Simulation summary

formula, symmetry, system, theory, remark, ΔEf(q = +1) with the Fermi energy at the VBM [eV], ΔEf(q = 0) with the Fermi energy at the VBM [eV]
PZT 50/50, "R3m, rhombohedral", "Fe interstitial, Δμi = 0 for all elements, relative to the elemental phases", HSE06, a lower state may be missing; a hybrid suits this metal reservoir poorly; not checked against measurements, -0.39, 2.75